Calculated properties

| Compound | Space group | Method | Visible light transmittance of a 10 nm metal film (DMFT) [%] | Paramagnetic gap from the DMFT optics calculation [eV] | DMFT optical spectral weight below 0.5 eV relative to band theory [%] | DMFT absorption coefficient at 5000 nm [per μm] | DMFT reflectance at 5000 nm [%] | Flat-surface solar absorptivity calculated by DMFT [%] |
|---|---|---|---|---|---|---|---|---|
| Zr6Co23 | Fm-3m | r²SCAN+DMFT at 600 K with a fixed double counting | 17 | 0.0 | 86 | 36.7 | 88 | 33.1 |